Computed values

- PdRe3Ti4 (312) (P4/mmm, No. 123): r²SCAN surface energy per unit area 3.0 J m⁻²
- Bi3O11Pd3 (100) (Pn-3, No. 201): r²SCAN surface energy per unit area 1.1 J m⁻²
- AuBaSb (11-23) (P63/mmc, No. 194): r²SCAN surface energy per unit area 0.6 J m⁻²
- BeGa2O7Sm2 (211) (P-421m, No. 113): r²SCAN surface energy per unit area 1.3 J m⁻²
- Ni3Ga2Si4 (Immm), (051) surface, no spin: r²SCAN surface energy per unit area 1.4 J m⁻²
- Cu2O4Pb (110) (I41/a, No. 88): r2SCAN+U+rVV10 surface energy per unit area 1.5 J m⁻²
- Na8Se12Ta2W (11-2) (Cc, No. 9): r2SCAN+rVV10 surface energy per unit area 0.3 J m⁻²
- NTi3 (01-12) (R-3c, No. 167): r²SCAN surface energy per unit area 2.3 J m⁻²
- F27Nb4Sc4 (100) (P-1, No. 2): r²SCAN surface energy per unit area 0.6 J m⁻²
- ordered Sn0.25Ge0.75Se2O6 (100) (P21/c, No. 14): r2SCAN+rVV10 surface energy per unit area 0.9 J m⁻²
- cubic copper(I) selenide (331): r²SCAN (remark: perhaps lowered by a distortion) surface energy per unit area 0.1 J m⁻²
- Mg4Sn11Te16 (101) (P4/mmm, No. 123): r2SCAN+rVV10 surface energy per unit area 0.4 J m⁻²